Formula & Space group & Method & Remark & Result \\
\hline
Bi$_{2}$Ga$_{3}$CuTe$_{2}$ & No. 115 & GGA-PBEsol & without LO-TO splitting & highest zone-center phonon frequency 207 cm-1 \\
Al$_{3}$RuFe$_{2}$ & No. 123 & HSE & doubtful: it relaxed to a cell whose proportions differ from the given one's by over 8% & net magnetic moment 0.86 μB/atom \\
AlInCdSe$_{4}$ & No. 82 & PET-OMat-S (machine-learned potential) & - & elastic constant C44 23.77 GPa; Poisson's ratio (Hill average) 0.265; longitudinal speed of sound in a polycrystal 3.249 km/s; transverse speed of sound in a polycrystal 1.839 km/s; elastic Debye temperature 198.2 K \\
GaLaO$_{3}$ & No. 194 & GGA-PBEsol & - & formation energy -2.65 eV/atom \\